{"compound": "rhombohedral CsK2Cu3As2", "space_group": "R-3m", "method": "LDA", "formation energy per atom [eV atom⁻¹]": -0.31}
{"compound": "trigonal Cs2InScS4", "space_group": "P-3m1", "method": "r2SCAN", "calculated direct band gap [eV]": 2.450}
{"compound": "tetragonal YTaO4", "space_group": "I-4m2", "method": "LDA", "bulk modulus B [GPa]": 181}
{"compound": "trigonal Pt3AuInSn", "space_group": "P3m1", "method": "r2SCAN", "formation energy per atom [eV atom⁻¹]": -0.32}
{"compound": "Ca2CuO3", "space_group": "Immm", "system": "+1% biaxial strain in the (100) plane", "method": "r2SCAN", "density of states within about 0.2 eV of the Fermi energy [states/eV per atom]": 0.117, "strain energy per atom [meV/atom]": 2.862, "mean biaxial stress (tension positive) [GPa]": 3.630}
{"compound": "rhombohedral Ge7Si9", "space_group": "R3m", "method": "PET-OMAD-S (machine-learned potential)", "κ_l,avg (300 K) [W/m-K]": 30.58, "basal-plane (⊥ c) lattice thermal conductivity at T = 300 K [W/m-K]": 36.88, "c-axis phonon thermal conductivity κ_ph at T = 300 K [W/m-K]": 17.98, "lattice thermal conductivity (κ_xx + κ_yy + κ_zz)/3 at 300 K with one isotope per element [W/m-K]": 33.72}
{"compound": "monoclinic Cd2Sn2P3Sb", "space_group": "C2", "method": "vdW-DF-cx", "remark": "doubtful: it includes the strain energy of another functional's geometry", "formation energy per atom [eV atom⁻¹]": -0.02}
{"compound": "Cs2PtF4Cl2", "space_group": "I4/mmm", "method": "optB88-vdW", "mean atomic volume [A^3/atom]": 22.4}
{"compound": "monoclinic B3AlN3As", "space_group": "Cm", "method": "r2SCAN+D3(BJ)-ATM", "formation energy per atom [eV atom⁻¹]": -0.67}
{"compound": "orthorhombic Ga4PAsSb2", "space_group": "Amm2", "method": "r2SCAN", "mean atomic volume [A^3/atom]": 25.0}
{"compound": "orthorhombic K2VBr3F", "space_group": "Immm", "method": "HSE06", "remark": "not the ground state", "mean atomic volume [A^3/atom]": 27.2}
{"compound": "NbWCN", "space_group": "Amm2", "method": "AM05", "mean atomic volume [A^3/atom]": 10.5}
{"compound": "tetragonal Pb3S2Se", "space_group": "I4/mmm", "system": "external pressure of 2 GPa", "method": "HSE06", "cell parameter a [Å]": 4.223, "unit-cell edge length c [Å]": 17.90, "D_calc [g/cm³]": 7.956, "average nearest-neighbor distance [Å]": 2.946, "minimum first-shell coordination distance d_min of Se [Å]": 2.986, "longest Se bond length in the first coordination shell [Å]": 3.039}
{"compound": "Ga3NSb2", "space_group": "I-4m2", "method": "LDA", "lowest zone-center optical phonon frequency (negative if imaginary) [cm-1]": 34.16}
{"compound": "cubic Pb2AlNbO6", "space_group": "Fm-3m", "system": "+1.2% [001]/[110] shear strain", "method": "PBEsol", "direction-averaged optical dielectric constant": 6.860, "n_avg (long-wavelength limit, mean over directions)": 2.619}
{"compound": "tetragonal KGaSnS4", "space_group": "I-4", "system": "(001)-plane biaxial strain: -1.5%", "method": "TM", "strain energy per atom [meV/atom]": 2.366, "mean biaxial stress (tension positive) [GPa]": -0.823}